ordered ScP0.8Sb0.2 in R-3m, #166, using the Y5P4Sb cell parameters by MGGAC -> DOS near E_F (about ±0.2 eV) 0.178 states/eV per atom
Pd4CdAg2 in Immm, #71 by r²SCAN -> E_f -0.2 eV per atom
Ge2Bi2S2Te3 in R3m, +1.6% biaxial strain in the (0001) plane by rev-vdW-DF2 -> volume 29 Å^3/atom
Ba6Bi3N2 in I4/mmm, #139 by GGA-PBEsol -> volume 36 Å^3/atom